At the r²SCAN0 level, lithium metasilicate in Cmc21 shows a heat of formation of -2.8 eV per atom. Experiment gives it a formation enthalpy of -1649.5 kJ/mol (single crystal, 298.15 K).
According to MS2, MnV2O4 in Fd-3m has a heat of formation of -2.3 eV per atom.